{"compound": "Ti2Se", "space_group": "C2/m", "system": "(100) surface, 20.6 Å film", "method": "LDA", "remark": "doubtful: it includes the strain energy of another functional's geometry", "surface energy σ [J/m^2]": 1.08}
{"compound": "(100)-oriented monoclinic In2Al3N5 surface", "space_group": "C2, #5", "system": "t_film = 7.3 Å", "method": "PET-OMat-S (machine-learned potential)", "surface energy σ [J/m^2]": 2.39}
{"compound": "(0001)-oriented rhombohedral Y2Pd6B surface", "space_group": "R-3m, #166", "system": "t_film = 4.6 Å", "method": "PBEsol", "surface energy σ [J/m^2]": 1.40}
{"compound": "(001)-oriented rocksalt neptunium monosulfide surface", "system": "t_film = 13.5 Å", "method": "r2SCAN", "surface energy σ [J/m^2]": 0.44}
{"compound": "(10-10)-oriented hexagonal La3Pd2NiSn3 surface", "space_group": "P-62m, #189", "system": "t_film = 13.1 Å", "method": "HSE06", "remark": "doubtful: it includes the strain energy of another functional's geometry", "surface energy σ [J/m^2]": 1.10}
{"compound": "CdZnS2", "space_group": "Pmc21", "system": "(110) surface, 10.2 Å film", "method": "LDA", "remark": "doubtful: it includes the strain energy of another functional's geometry", "surface energy σ [J/m^2]": 0.55}
{"compound": "Pb4O2SBr2", "space_group": "C2/m", "system": "(010) surface, 8.1 Å film", "method": "HSE06", "surface energy σ [J/m^2]": 0.28}
{"compound": "CoNi2Cu", "space_group": "I4/mmm", "system": "(100) surface, 5.2 Å film", "method": "SevenNet-l3i5 (machine-learned potential)", "surface energy σ [J/m^2]": 2.02}
{"compound": "(11-20)-oriented trigonal CsMnVCl6 surface", "space_group": "P312, #149", "system": "t_film = 6.3 Å", "method": "MACE-MPA-0 (machine-learned potential)", "surface energy σ [J/m^2]": 0.13}
{"compound": "(100)-oriented orthorhombic Co3Si surface", "space_group": "Pmmn, #59", "system": "t_film = 5.9 Å", "method": "PET-OMat-S (machine-learned potential)", "surface energy σ [J/m^2]": 1.88}
{"compound": "(001)-oriented monoclinic Mg2IrZn2 surface", "space_group": "C2/c, #15", "system": "t_film = 9.9 Å", "method": "PBEsol", "surface energy σ [J/m^2]": 1.30}
{"compound": "(001)-oriented monoclinic RhPt8Al2 surface", "space_group": "C2/m, #12", "system": "t_film = 5.9 Å", "method": "TM", "remark": "doubtful: it includes the strain energy of another functional's geometry", "surface energy σ [J/m^2]": 2.24}